Computed values

PET-OMAD-S+D3(BJ) (machine-learned potential) predicts that As1 Ca1 Cl1 Hg1 in R-3m has an E_f of -1.19 eV per atom.